| compound | symmetry | case | functional | remark | result |
|---|---|---|---|---|---|
| clean h-La2O3(0001) surface | - | surface O atom (bonded to 4 La; 0.9 Å below the adsorbate-free surface's top heavy atom; one of 3 alike) beside reacted hexafluorobutadiene (split into 3 × F (on La) and C4F3 (on La and O)), 0.83 nm⁻² coverage | PBEsol ΔSCF on r2SCAN+rVV10 geometries | its lab check passed, but had no case like this; other products may be lower; a little less sure, as it converged slowly | binding energy Eb of the oxygen 1s level with respect to the vacuum level of the surface without adsorbates (calibrated to one measured line) 533.49 eV |
| BN | F-43m | Mn migration by the interstitial mechanism, path: the lowest for long-range travel, charge +2 | DFT-HSE06 | a change of spin could lower the barrier; not checked against measurements | diffusion barrier 2.77 eV |
| single Cd atom on freestanding 1T-TiS2 monolayer with two S vacancies at nearest sites on opposite faces | - | - | rev-vdW-DF2 on r2SCAN+rVV10 geometries | not checked against measurements; the empty opening is metastable; assumes that the spin changes freely | barrier to cross the sheet from its landing position 1.67 eV |
| aqueous cleavage of the Si-P bond of SiH2(OH)-PH2 (a cluster model of phosphorus-doped silicon) by HF with H3O⁺ | - | associative route in 1 M pre-associated etchant with 3 extra explicit solvent waters | r2SCAN-D4/SMD//B3LYP-D4 | this method missed its lab check; no saddle was found, so a constrained structure stands in for it; in ωB97M-V/SMD it lies below a neighboring minimum, so is no barrier from that side | Gibbs free energy of TS3 (Si-O bond formation) relative to the separated reactants at 25 °C 11.7 kJ/mol |
| gas-phase ligand exchange PtH2(MeCp)(CH3) + AlH3 → PtH3(MeCp) + AlH2(CH3) | - | - | ωB97X-D3(BJ) | - | entropy of the singlet transition state for step 1 of 2 relative to the separated reactants at 298 K and 1 bar -152.5 J/(mol K); change in zero-point energy from the free reactants to the transition state of step 1 of 2 on the singlet surface 6.9 kJ/mol |
| titanium(IV) carbide | Fm-3m | oxygen trapped by the carbon vacancy, O coordinated by 6 Ti | DFT-r2SCAN | - | net Bader charge of oxygen -1.39 e; V_Bader(O) 10.8 Å^3 |
| single hafnium adatom on bare TiN(111) ending in Ti | - | - | rev-vdW-DF2 | the program warned about an electronic state | distance to the closest Ti atom at the transition state for the easiest surface hop 2.57 Å; height above the topmost atom of the clean surface at the saddle point of the lowest-barrier hop 2.13 Å; Bader charge in the transition state (TS) of the easiest hop -0.23 e; unsigned Hirshfeld spin moment of the adatom in the transition state for the easiest hop 0.80 μ_B |
| diamond cubic elemental silicon | - | pair made of sulfur on a lattice site and selenium on a lattice site (S_Si–Se_Si), charge +1, spin 1/2, about C3v symmetry, nucleus: Si with 4 Si at 2.35 to 2.37 Å, 3.79 Å from the atom with the most spin, mean of 6 alike | DFT-HSE06 | probably depends on the cell's size; sensitive to the k-mesh; the isotropic part lacks core polarization | ²⁹Si principal hyperfine coupling constant (smallest in magnitude) -12.5 MHz; middle principal silicon-29 HFC value by magnitude -13.2 MHz; ²⁹Si principal hyperfine coupling constant of largest magnitude -14.5 MHz |
| bare AlN(10-10) | - | reaction GaCl3(g) → GaCl2* + Cl* (dissociative adsorption; GaCl2 goes to the N atom and Cl to the Al atom) at two bonded surface atoms (bare Al and bare N), 1.23 nm² surface cell | HSE06-D3(BJ)//r2SCAN+rVV10 | r2SCAN+rVV10 missed its lab check on barriers; a higher saddle may lie on the way; the saddle covers only a later part of the step; the saddle covers only part of the step; the saddle may be that of another motion | reverse barrier 0.25 eV |
| NH3* → NH2* + H* on Ir(211) already carrying 9.1 × 10¹⁴ NH/cm² | - | surface cell area 1.09 nm² | optB88-vdW//rev-vdW-DF2 | the same calculation in rev-vdW-DF2 missed its lab check on clean surfaces' barriers; the layer rearranges into a higher form than its reference, and a lower one may exist | Ea,rev (from separately adsorbed products) 0.89 eV |
| amorphous SiO2 with 4.1 Si-CH3 per nm² | - | one impact of a neutral 15 eV Ar atom, incident along the normal, on a line that passes 0.98 Å from H 1.2 Å above the top and 1.54 Å from H 1.4 Å above the top, slab at 0 K, depths below the host's highest atom, negative above it | r2SCAN molecular dynamics | the total energy wasn't well conserved; one trajectory, not a mean; a learned potential made the glass | rise in potential energy 1.3 fs into the simulation 0.00 eV; rise in potential energy 8.8 fs into the simulation 0.21 eV; rise in potential energy 16.3 fs into the simulation 1.31 eV; rise in potential energy 25.3 fs into the simulation 3.91 eV; rise in potential energy 31.3 fs into the simulation 5.44 eV; rise in potential energy 35.8 fs into the simulation 5.94 eV |
| GaN(10-10) with one NH2 adsorbed at each top-layer Ga site and one H at each top-layer N site | - | surface Ga atom (bonded to 3 N, and to C of the adsorbate; 1.7 Å below the adsorbate-free surface's top heavy atom) beside reacted CO (turned into CH2NO (with NH2 from the slab, on Ga)), 1.01 nm⁻² coverage | PBEsol ΔSCF on r2SCAN+rVV10 geometries | its lab check passed, but had no case like this; other products may be lower | Ga 2p3/2 binding energy shift relative to the substrate peak 0.09 eV |
| gallium at the coincidence-lattice interface between the (001) faces of Mo and TiN | - | A = 0.79 nm² per solute, coincidence lattice of 8:9 surface meshes, azimuthal rotation 45°, TiN strained by -0.7% and -0.7% | RPBE | not checked against measurements; an idealized interface, with no sites tried inside the TiN | segregation energy at the preferred site with respect to the substitutional position in bulk Mo (negative = exothermic) -1.45 eV |
| amorphous form of Ga2O3 | - | H atom (of a hydroxyl; nearest O at 0.968 and 2.21 Å; its O has Ga at 1.91 Å (which has 5 O), Ga at 1.98 Å (6 O)) at interstitial H (charge -1; as a hydroxyl; nearest metals Ga at 2.4 Å, Ga at 2.6 Å, Ga at 2.8 Å, Ga at 2.8 Å and Ga at 2.9 Å) | LAK on r2SCAN geometries | such values missed their lab check, which had only other elements; a learned potential made the glass; metals trap two of the electrons | ²H quadrupole coupling constant C_Q 0.287 MHz; asymmetry parameter η of the electric field gradient tensor 0.04 |
| rutile germanium(IV) oxide | - | germanium-site silver (Ag_Ge), charge 0, spin 1/2, about D2h symmetry, nucleus: O with 3 Ge at 1.86 to 1.89 Å, 4.38 Å from the atom with the most spin, mean of 2 alike | PBEsol on HSE06 geometries | - | a_iso(¹⁷O) -18.0 MHz; electron–nuclear dipolar coupling constant T for ¹⁷O (A∥ = A_iso + 2T) -4.49 MHz; nuclear quadrupole coupling constant of ¹⁷O 7.71 MHz; net unpaired spin inside the atomic Voronoi polyhedron 0.026 electrons |
| amorphous oxide of In and Zn in the atomic ratio 1:5 | - | Zn atom (neighbours O at 1.94, 1.95 and 2.02 Å; H at 1.77 Å; nearest metal Zn at 2.70 Å; 1.77 Å from the defect) at an O vacancy holding one H (charge +1; as H on metal; the missing O was bonded to 4 Zn; nearest metals Zn at 1.9 Å, Zn at 1.9 Å, Zn at 2.1 Å, Zn at 2.6 Å and Zn at 3.2 Å) | LAK ΔSCF on r2SCAN geometries | not checked against measurements; a learned potential made the glass; without the cell's charged background, about 0.2 eV higher per unit of positive charge | zinc 2p core-level binding energy minus its mean value in the film without defects 0.66 eV |
| gas-phase reaction Zr(NH2)2Cl2 + NH3 → Zr(NH2)3Cl + HCl | - | - | ωB97X-D3(BJ) | - | reaction entropy ΔSr (298 K, 1 bar) -7.8 J/(mol K); ΔZPVE from reactants to products -10.3 kJ/mol |
| individual Y atom on the (0001) surface of Hf | - | - | r2SCAN+rVV10 | this method missed its lab check on metal adatoms; the slab's magnetism may be an artefact | ΔE_ads from the free atom (negative = exothermic) -4.628 eV |
| amorphous indium gallium zinc oxide with an atomic ratio of In:Ga:Zn = 3:1:1 | - | Zn atom (bonded to 4 O; 3.51 Å from the defect) at an O vacancy with one H 3.4 Å away (charge -1; as H on metal; the missing O was bonded to 2 In, 1 Ga and 1 Zn; the metals nearest to the vacant site are In at 1.9 Å, In at 1.9 Å, In at 2.5 Å, Zn at 2.5 Å and Ga at 3.3 Å) | HSE06 on r2SCAN geometries | such values missed their lab check; a learned potential made the glass; metals trap two of the electrons, and in HSE06 such forms are almost never as stable as charge +1 | ⁶⁷Zn quadrupole coupling constant (C_Q) 7.8 MHz |
| α-aluminum(III) oxide | R-3c | aluminum-site silver (Ag_Al), total spin moment of 1 μB in the -1 charge state and 0 μB in the -2 charge state | HSE06 + one-dimensional multiphonon theory | from an extrapolated curve; other routes probably dominate; such values missed their lab check badly, and real capture can be far faster | hole capture cross section by direct multiphonon emission at 300 K for the defect in charge state -2 2.3e-23 cm²; hole capture cross section by direct multiphonon emission at 150 K for the defect in charge state -2 3.5e-24 cm²; hole capture cross section by direct multiphonon emission at 450 K for the defect in charge state -2 2.2e-22 cm²; direct multiphonon hole capture coefficient at 300 K for the defect in charge state -2 1.9e-16 cm³/s; activation energy of the hole capture cross section near 300 K for charge state -2 0.12 eV |
| zirconium(IV) silicate | I41/amd | pair made of zirconium-site lanthanum and the oxygen vacancy (La_Zr–V_O), charge +2, spin 1/2, about C1 symmetry, nucleus: O with 1 Si at 1.65 Å and 2 Zr at 2.19 to 2.29 Å, 2.29 Å from the atom with the most spin | DD-PBE0 on HSE06 geometries | the defect's images may have set the spin's place | a_iso(¹⁷O) -50.0 MHz; electron–nuclear dipolar coupling constant T for ¹⁷O (A∥ = A_iso + 2T) -51.3 MHz; nuclear quadrupole coupling constant of ¹⁷O 3.77 MHz; net unpaired spin inside the atomic Voronoi polyhedron 0.306 electrons |
| R3m InGaZnO4 with Si substituted for 4% of the Ga atoms (4.9×10²⁰ cm⁻³) | - | Ga/Zn layer-ordered crystal, periodic neutral dopants, pristine r2SCAN cell, no SOC | TASK on r2SCAN geometries | not checked against measurements | Fermi level relative to the conduction band minimum of the undoped host at the same electron concentration with a jellium background 0.718 eV |
| orthorhombic (Pca2_1) ZrO2(001) ferroelectric capacitor with Ti-terminated TiB2(0001) electrodes at zero bias | - | monodomain ferroelectric 8 cation layers thick, AlB2-phase TiB2 strained to be commensurate with it, sharp interfaces, zero of polarization at cubic fluorite | LDA on r2SCAN+rVV10 geometries | the same calculation in r2SCAN+rVV10 missed its lab check; includes any change in the interface's bonding | change in electron Schottky barrier height on polarization reversal (P away from minus toward the electrode) 0.31 eV |
| bare MgO(100) | - | reaction AlMe3 → AlMe2* + Me* (dissociative adsorption), 1.41 nm² cell | transition-state theory on RPBE//r2SCAN+rVV10 | r2SCAN+rVV10 missed its lab check on barriers | log10 k (s⁻¹) for barrier crossing from the adsorbed state, 100 °C -12.8; log10 k (s⁻¹) for barrier crossing from the adsorbed state, 200 °C -7.3; log10 k (s⁻¹) for barrier crossing from the adsorbed state, 300 °C -3.6; log10 k (s⁻¹) for barrier crossing from the adsorbed state, 400 °C -1.1 |
| amorphous oxide of In and Ga in the atomic ratio 1:2 | - | O atom (neighbours Ga at 1.79 Å (which has 4 O), Ga at 1.97 Å (5 O), In at 2.11 Å (6 O)), melt-quench model no. 7, without defects | LAK ΔSCF on r2SCAN geometries | not checked against measurements; a learned potential made the glass | oxygen 1s core-level binding energy minus its mean value in the film without defects -0.68 eV |
| gas-phase ligand exchange MoCp2Cl2 + Al(CH3)3 → Mo(CH3)Cp2Cl + Al(CH3)2Cl | - | - | ωB97X-D3(BJ) | - | Mo–Cl interatomic distance for the bond that reacts in the first reactant 2.44 Å; Mayer's bond order for the reacting molybdenum-chlorine bond in the first-listed reactant 0.91; Hirshfeld charge of Mo in the first reactant 0.50 e; bond distance d(Al–C) (reactant 2, reacting bond) 1.96 Å; Mayer bond order of the second reactant's reacting aluminum–carbon bond 1.05; net atomic charge of Al in the second reactant from Hirshfeld analysis 0.59 e |
| anatase TiO2 with 4 V for Ti and 1 Ti vacancy in 16 formula units | - | lowest arrangement found, stress-free, space group C2 | r2SCAN+rVV10 | not checked against measurements | average Ti bond length 1.942 Å; minimum Ti bond distance d_min 1.867 Å; effective number of neighbours coordinating titanium 5.9; maximum atomic displacement of Ti relative to its ideal position 0.11 Å; average V bond length 1.772 Å; minimum V bond distance d_min 1.611 Å |
| amorphous In-Ga-Zn oxide (In:Ga:Zn = 10:1:1) | - | Ga atom (with a share of the trapped electrons; neighbours O at 1.89, 1.89 and 1.94 Å; nearest metal In at 2.81 Å; 1.58 Å from the defect) at an O vacancy with one H 2.5 Å away (charge -1; as H on metal; the missing O was bonded to 3 In and 1 Ga; the metals nearest to the vacant site are Ga at 1.6 Å, In at 2.1 Å, In at 2.2 Å, In at 2.4 Å and In at 3.6 Å) | DFT-r2SCAN | a learned potential made the glass; the structure isn't a minimum in HSE06; metals trap two of the electrons, and in HSE06 such forms are almost never as stable as charge +1 | increase in s-electron count within the atomic sphere relative to the same atom without the defect 0.12 |
| Ge vacancy defect near the (001) Ge/Al2O3 interface | - | 0.6 Å into the Ge from interface 1, the upper (001) face of Ge against Al2O3, at a site bonded to 2 Ge + 2 O, Fermi level at the VBM of Ge, against Ge | DFT-HSE06 | one site in one model; the defect moves or rebonds away from this site; its rebonding leaves an atom further out short of a bond; not converged with the cell's size; not checked against measurements | formation energy of the defect with charge q = -3 3.05 eV; formation energy of the defect with charge q = -4 3.46 eV |
| amorphous Ga-Zn oxide (Ga:Zn = 1:5) | - | Zn atom (bonded to 4 O; 2.69 Å from the defect) at interstitial H (charge -1; as a hydroxyl; nearest metals Ga at 2.3 Å, Zn at 2.6 Å, Zn at 2.7 Å, Ga at 2.7 Å and Ga at 3.4 Å) | LAK on r2SCAN geometries | such values missed their lab check; a learned potential made the glass; metals trap two of the electrons, and in HSE06 such forms are almost never as stable as charge +1; the sign means little, as η is near 1 | ⁶⁷Zn quadrupole coupling constant (C_Q) 23.8 MHz |
| zirconium disilicide | Cmcm | freestanding (010) thin film (t = 3.96 nm), 26-atomic-layer slab, Si-terminated on both sides, unrelaxed spacing of 2.14 Å to the subsurface Zr layer | PBEsol on rescaled r2SCAN geometries | - | N(EF) 0.323 states/(eV atom) |
| amorphous In-Zn oxide (In:Zn = 1:1) | - | In atom (bonded to 6 O at 2.09 to 2.27 Å), defect-free, quenched sample 7 | r2SCAN with semicore states | such values missed their lab check, which had only other elements; a learned potential made the glass | ¹¹⁵In nuclear quadrupole coupling constant (C_Q) 171 MHz |